cesium gold rhodium chloride (Cs$_{2}$AuRhCl$_{6}$) (Fm$\bar{3}$m, No. 225)
functional: rSCAN
calculated E$_{g}$ (direct): 0.403 eV

barium copper cadmium telluride (Ba$_{2}$Cu$_{2}$Cd$_{2}$Te$_{5}$) (P1, No. 1), pressure: 1.5 GPa
functional: GGA-PBEsol
calculated E$_{g}$ (direct): 0.930 eV

Sn$_{4}$MgS$_{2}$Te$_{3}$ (I4/mmm, No. 139)
functional: r²SCANh
calculated E$_{g}$ (direct): 0.624 eV

SnSb$_{2}$O$_{6}$ (C2/c, No. 15), under biaxial strain of -2.4% in the (001) plane, other dimensions fixed
functional: HSE
calculated E$_{g}$ (direct): 0.496 eV